Simulation summary

Calculations on Fe$_2$GaB$_2$ (P2/m, no. 10) with r2SCAN meta-GGA (remark: doubtful: two programs disagree under PBEsol) yield a Ga–neighbour distance averaged over the 2 closest atoms of 2.252 Å.